AlBN2 (R3m) (at 20 GPa) was studied in r2SCAN (remark: doubtful), where its c-axis component of the lattice thermal conductivity tensor at room temperature equals 67.41 W/mK.
ZrSnS4 (P-3m1) (1 + 1 superlattice) was studied in rev-vdW-DF2 (remark: doubtful: two programs disagree under rev-vdW-DF2), where its c-axis component of the lattice thermal conductivity tensor at room temperature equals 1.906 W/mK.
ZnS (P42/mnm, no. 136) was studied in r2SCAN (remark: doubtful), where its c-axis component of the lattice thermal conductivity tensor at room temperature equals 20.58 W/mK. Experiment gives ZnS (F-43m) a thermal conductivity of 27 W/(m K) (m-ZnS grade).
GaAl2N3 (I4/mmm, no. 139) (at 20 GPa) was studied in r2SCAN (remark: doubtful), where its c-axis component of the lattice thermal conductivity tensor at room temperature equals 40.94 W/mK.